Calculated properties

Crystal	Symmetry	Method	E_form [eV atom⁻¹]
KGdHgSe3	Cmcm	r²SCAN+rVV10	-1.40
Ba2(OH)2ICl	P3m1	r2SCAN	-2.18
C13H18O2S5	C2/c	r²SCAN+rVV10	-0.15
KNaAl2Br8	R-3	r²SCAN+rVV10	-1.51
EuRuTeO6	P-31c	r2SCAN	-1.75
Y3In3USe8	R-3m	r²SCAN+rVV10	-1.49
HfNb4Mn5	P4/mmm	r2SCAN	0.01
FeGa2O4	I41/amd	r²SCAN+U	-1.99
ScAuAl	P-62c	r2SCAN	-0.83
Rb3Co(NO3)Cl4	Pnma	r²SCAN+U	-1.52
RbKV2O6	C2/c	r2SCAN	-2.53
KNaCoBr4	P21/m	r²SCAN+U+rVV10	-1.35